DFT results

Within EAM (force field), TaW3Ag (space group Cm) (remark: without LO-TO splitting) is found to have a top optical phonon of 206 cm-1.